At the r²SCAN level, MoNb2Zr (space group P4/mmm) shows an unscreened intraband plasma energy of 6.16 eV, a lowest of the three principal unscreened plasma energies of 5.53 eV, a lowest plasmon frequency of 10.26 eV, a Q_LSP (−ε′/ε″) at 633 nm of 0.19, an α_s (opaque sample) of 34 % and a T_vis of a 10 nm film of 17 %.